Formula & Space group & Case & Theory & Remark & Result \\
\hline
O2 adsorbed on Si0.5Ge0.5(100)-(2×1), with one H on each dimer atom & - & coverage 0.82 per nm², intact & RPBE-D3//r2SCAN+rVV10 & not checked against measurements; one random arrangement of the alloy; at best metastable, as a reacted form is lower in r2SCAN+rVV10; a bond of the surface opens & E_ads (negative for stable adsorption) 0.01 eV \\
a-InGaZnO4 (cooling rate 3 K/ps) & - & Zn atom (bonded to 4 O; 3.26 Å from the defect) at an O vacancy holding one H (charge -1; as H on metal; the missing O was bonded to 2 Ga and 1 Zn; nearest metals Ga at 1.6 Å, Zn at 1.7 Å, Ga at 2.1 Å, Ga at 3.1 Å and Zn at 3.5 Å) & HSE06 on r2SCAN geometries & such values missed their lab check; a learned potential made the glass; it may ionize in a larger cell; metals trap two of the electrons, and in HSE06 such forms are almost never as stable as charge +1 & ⁶⁷Zn NQCC (C_Q) -19.8 MHz \\
diamond cubic silicon & - & nickel on a lattice site (NiSi), charge -2, spin 1, about C3v symmetry, nucleus: Si with 4 Si at 2.36 Å, 5.9 Å from the atom with the most spin, mean of 6 alike & DD-PBE0 on HSE06 geometries & the isotropic part lacks core polarization & isotropic HFCC of ²⁹Si -13.7 MHz; silicon-29 dipolar hyperfine coupling constant (A∥ − A_iso)/2 -1.65 MHz \\
Σ5 (001) twist grain boundary in L12 Al3Sc & - & - & PBEsol & not checked against measurements & grain boundary formation energy 0.887 J m-2 \\
1T-HfS2 monolayer, free-standing, with adjacent upper-face and lower-face S vacancies at minimum separation and one Ru atom & - & transition-state structure for through-plane migration across the sheet & r2SCAN+rVV10 & the spin state depends on the k-mesh & Ru magnetic moment (Hirshfeld) 0.00 μ_B; net spin moment 0 μ_B \\
W(110) surface reaction step Al(CH3)2(s) + WOF4(s) → Al(CH3)2F(s) + WOF3(s), with (s) denoting an adsorbed surface species & - & - & RPBE//rev-vdW-DF2 & only an estimate, as no saddle converged & E_act vs. separately adsorbed reactants 0.25 eV \\
a-InZnO (In:Zn = 1:1) & - & Zn atom (bonded to 4 O and 1 H; to 4 O without the defect; 1.74 Å from the defect) at an O vacancy holding one H (charge -1; as H on metal; the missing O was bonded to 1 In and 3 Zn; nearest metals Zn at 1.8 Å, Zn at 2.1 Å, In at 2.2 Å, Zn at 2.4 Å and Zn at 3.3 Å) & HSE06 on r2SCAN geometries & such values missed their lab check; a learned potential made the glass; it may ionize in a larger cell; metals trap two of the electrons, and in HSE06 such forms are almost never as stable as charge +1 & ⁶⁷Zn NQCC (C_Q) 15.4 MHz \\
gaseous NHSiMe3 & - & name: trimethylsilylaminyl radical & PBE0-D3(BJ)//ωB97X-D3(BJ) & this method's mean absolute error is over its lab check's limit & adiabatic electron affinity 1.64 eV \\
the gas-phase dissociation W(CO)4(N2) → W(CO)4 + N2 & - & - & B2GP-PLYP-D3(BJ)//ωB97X-D3(BJ) & not checked against measurements & BDE at 0 K 1.11 eV \\
amorphous Al2O3 network & - & reaction Al-O + H2S → Al-SH + H-O of one molecule with one Al-O bond, single typical site: bond length 1.82 Å, Al under attack with 5 O neighbors, departing O with 3 Al neighbors and angles to the bond of 118° and 132° & transition-state theory on r2SCAN+rVV10 & not checked against measurements; a learned potential made the glass; other bonds change too; may be several orders of magnitude too high; the search is unsure in glasses with a metal; the attacked bond doesn't fully break; includes a lasting rearrangement of the glass; no tunnelling or back reaction & log10 of the rate in s⁻¹, normalized per bond, at the equilibrium gas loading for 1 bar and 25 °C -71.9 \\
transition state of the gas-phase oxygen transfer WO2Cl2 + CO → WOCl2 + CO2 & - & along the triplet reaction path & ωB97X-D3(BJ) & - & bond-breaking W···O distance 1.96 Å; Mayer bond order of the scissile tungsten–oxygen bond 0.91; bond-forming C···O distance 1.86 Å; BO_Mayer(C–O) of the forming bond 0.34 \\
amorphous In-Ga-Zn oxide (In:Ga:Zn = 4:2:3) & - & Zn atom (neighbours O at 1.97, 1.98, 2.00 and 2.16 Å; nearest metal Zn at 2.83 Å; 2.3 Å from the defect) at an O vacancy (charge +2; the missing O was bonded to 2 In and 2 Zn; nearest metals Zn at 2.3 Å, In at 2.5 Å, Zn at 2.6 Å, In at 3.1 Å and In at 3.3 Å) & r2SCAN & not checked against measurements; a learned potential made the glass; without the cell's charged background, about 0.2 eV higher per unit of positive charge; with the core hole its sign may differ & initial-state Zn 1s core-level shift (CLS) from the mean Zn binding energy in the defect-free film 0.24 eV; initial-state zinc 1s core-electron binding energy minus that of the same atom without the defect 0.46 eV \\
amorphous Ga-Zn oxide (Ga:Zn = 1:2) & - & Ga atom (neighbours O at 1.79, 1.83 and 1.85 Å; nearest metal Ga at 2.88 Å; 1.65 Å from the defect) at an O vacancy (charge +1; the missing O was bonded to 3 Ga; nearest metals Ga at 1.6 Å, Ga at 1.9 Å, Ga at 2.4 Å, Zn at 3.5 Å and Zn at 3.7 Å) & r2SCAN & a learned potential made the glass; this form is never the stable one in HSE06 & s-projected atomic spin population (PAW sphere) 0.047 electrons; p-orbital spin population in the atom's PAW sphere 0.076 electrons; d-projected spin population within the atomic PAW sphere 0.014 electrons \\
gas-phase dissociation SiEt2Cl⁺ → SiEt2⁺ + Cl & - & - & ωB97M-V//ωB97X-D3(BJ) & not checked against measurements & D(0 K) 4.87 eV \\
Bi/GaS monolayer with one upper-face S monovacancy (one Bi atom, no substrate) & - & - & HSE06+rVV10 on r2SCAN+rVV10 geometries & the same calculation in r2SCAN+rVV10 missed its lab check; may not be converged & depth of the deepest binding site below the free-atom energy (positive if bound) 2.71 eV; transition-state energy for penetration relative to the free atom 1.64 eV; energy at the most stable site relative to an adatom on the pristine sheet -2.48 eV; transition-state energy for passing through the sheet, relative to an adatom on the pristine sheet 1.88 eV \\
bare W(110) versus amorphous Si3N4 with 4.3 NH2 and 4.3 NH per nm² & - & initial uptake of Mo(CO)6 after the inhibitor (dimethylamino)trimethylsilane (100 Pa; a full layer wherever it stays), precursor at 10 Pa & transition-state theory on rev-vdW-DF2//r2SCAN+rVV10 (no better than guessing on published processes) & this method missed its lab check on sticking probabilities; first steps on ideal surfaces, not a film's selectivity; one patch of a glass that a learned potential made; the slab has a lower form; this approach missed its lab check on selectivity; uptake on W(110) is rough & log10 of the W(110)/Si3N4 uptake rate ratio at 150 °C 8.8; log10 of the W(110)/Si3N4 uptake rate ratio at 250 °C 6.8; log10 of the W(110)/Si3N4 uptake rate ratio at 350 °C 5.4 \\
gaseous [In(nPr)3]2 & - & - & PBE0-D3(BJ) & - & shortest In-C distance, centre to ligand 2.180 Å; longest indium-carbon distance from centre to ligand 2.238 Å; IAO partial charge of the central In atom 0.84 e; atoms-in-molecules (AIM) charge of the central In atom 1.20 e; separation of the two central atoms 3.186 Å \\
solid Rh(C6H4F3)(PMe3)(C2H4) (C6H4F3 has SMILES FC(F)(F)[c-]1cccc1) & - & molecular solid, Pbca (No. 61), 8 formula units per unit cell & r2SCAN-D4//rev-vdW-DF2 & the same calculation in rev-vdW-DF2 missed its lab check on differences between like compounds & electronic sublimation energy (no vibrational corrections) 101.4 kJ mol⁻¹; approximate solid-to-gas enthalpy change at 298 K (static energy change − 2RT) 96.5 kJ mol⁻¹; D4 dispersion contribution to the static sublimation energy 59.7 kJ mol⁻¹ \\
substitutional Si at the Cu site 1.0 Å below the Al-terminated θ-CuAl2(001) surface & - & - & rev-vdW-DF2 & this method missed its lab check on pure metals & energy to replace one copper atom with silicon using the elemental solids as reservoirs 0.70 eV \\
amorphous Ta2O5 with 4.7×10¹⁴ OH/cm² & - & reaction O-H* + HfCl4 → O-HfCl3* + HCl at a full inhibitor layer of acetylacetone (enol) (bound by Hacac + OH* → C5H7O2* + H2O; 3.1 per nm²), A = 1.27 nm² per cell & r2SCAN+rVV10 & one patch of a glass that a learned potential made; the slab has a lower form & reacting H–Cl bond distance at the saddle point 1.40 Å; reacting Hf–O bond distance at the saddle point 2.06 Å; reacting O–H bond distance at the saddle point 1.43 Å; reacting Hf–Cl bond distance at the saddle point 3.16 Å \\
wurtzite Al0.75Sc0.25N alloyed with B at 8.33% of the cation sites & - & cell and ions relaxed to zero stress, single Al32Sc12B4N48 SQS cell & PBEsol & the same calculation in r2SCAN+rVV10 missed its lab check & k_t² 18.2 % \\
gas-phase dissociation WCl5(NEtMe)⁺ → WCl4(NEtMe) + Cl⁺ & - & - & ωB97M-V//ωB97X-D3(BJ) & not checked against measurements; the ion is at best metastable & D(0 K) 6.28 eV \\
reaction AlH2(Cp)* → AlH2* + (Cp)* on Al/Ni-terminated NiAl(110) & - & - & rev-vdW-DF2 & this method missed its lab check; no saddle was found on the path & forward barrier on the proposed reaction coordinate, measured from the adsorbed reactant 0.60 eV; E_max of the proposed path vs. gas-phase reactant -1.47 eV \\
wurtzite GaN with Sc on 58.3% of the cation sites & - & stress-free, one quasi-random Sc28Ga20N48 cell, single domain & PBEsol & not checked against measurements & elastic stiffness C11 254 GPa; elastic stiffness C12 163 GPa; elastic stiffness C13 127 GPa; elastic stiffness C33 109 GPa; elastic stiffness C44 97 GPa \\
PtSc2 & Pnma, orthorhombic & r²SCAN meta-GGA geometry, axes labelled c, a, b from longest to shortest & LAK & - & product of bulk resistivity and electron mean free path for current along a, with constant mean free path 37.1 ×10⁻¹⁶ Ω m²; product of bulk resistivity and electron mean free path for current along b, with constant mean free path 18.2 ×10⁻¹⁶ Ω m²; ρ₀λ product along c (constant mean free path approximation) 18.9 ×10⁻¹⁶ Ω m²; resistivity times electron mean free path (same λ for all states, from the directional mean of the conductivity) 22.3 ×10⁻¹⁶ Ω m² \\
the reaction MoCp(CO)* → Mo(Cp)* + CO* on Mo(110) & - & - & rev-vdW-DF2 & this method puts whole depositions too far uphill; close to its periodic image, so may depend on the cell's size & ΔE_rxn (species adsorbed separately) 0.57 eV \\
cleavage of the HOCO2–H bond in gas-phase CO(OH)2 & - & parent molecule: carbonic acid & r2SCAN-D4//ωB97X-D3(BJ) & not checked against measurements & BDE at 0 K 4.27 eV \\
F-43m SiGe host with indium incorporated at 1.56% of the germanium lattice positions (3.7×10²⁰ cm⁻³) & - & non-SOC calculation, ordered alloy host at its undoped r2SCAN lattice constants, periodic neutral impurity array & r2SCAN & not checked against measurements & v_doped/v_undoped (band velocity at the Fermi surface, supercell folding corrected) 0.95; retained spectral weight (unfolded band, Fermi surface) 83 %; indium admixture in the band at the Fermi energy 5.3 %; replaced-atom character of the undoped band at the Fermi surface 0.9 % \\
aqueous cleavage of the Si-Si bond of Si(SiH3)(PH2)(OH)-SiH3 (a cluster model of silicon with phosphorus) by HF2⁻ & - & 3 added explicit waters, c(etchant) = 1 mol/L, along the associative path & ωB97M-V/C-PCM//B3LYP-D4 & this method missed its lab check & activation free energy at 25 °C (largest rise from the reactants or any earlier minimum) 73.3 kJ mol⁻¹; log₁₀(k_TST/s⁻¹) per bond (25 °C, [etchant] = 1 M) -0.1 \\
HCl on the (101) surface of α-cristobalite SiO2 carrying 4.9 NH2 groups per nm² & - & intact molecule, surface coverage 0.61 nm^-2 & RPA@PBEsol//r2SCAN+rVV10 & not checked against measurements; the surface is metastable, as it has a lower form; at best metastable, as a reacted form is lower in r2SCAN+rVV10 & E_ads (negative for stable adsorption) -0.30 eV \\
monoclinic HfO2 & P21/c & C on O's site next to C on O's site, charge -1, spin 1/2, on the O site with 4 Hf at a mean 2.20 Å and the O site with 3 Hf at a mean 2.08 Å, about C1 symmetry, nucleus: C with 1 C at 1.47 Å and 4 Hf at 2.12 to 2.35 Å, part of the defect, 1.47 Å from the atom with the most spin & HSE06 & - & isotropic ¹³C hyperfine coupling constant -1.90 MHz; dipolar ¹³C hyperfine coupling constant T (A∥ = a_iso + 2T) 17.3 MHz; spin density integrated over the atom's Voronoi cell 0.207 electrons; s-projected spin magnetization within the atom's PAW sphere 0.003 electrons; p-orbital spin population in the atom's PAW sphere 0.085 electrons \\
cyclo[C(CC)CCHCCHCH]* → cyclo[C(CC)CCCCHCH]* + H* on Ru(10-11) & - & - & harmonic transition-state theory on optB88-vdW//rev-vdW-DF2 & the same calculation in rev-vdW-DF2 missed its lab check on barriers & log10 of the forward rate constant in s⁻¹ at 200 °C 3.5; log10 of the forward rate constant in s⁻¹ at 300 °C 5.2; log10 of the forward rate constant in s⁻¹ at 400 °C 6.4; log10 of the site-normalized backward rate constant in s⁻¹ at unit coverages, 300 °C 6.9 \\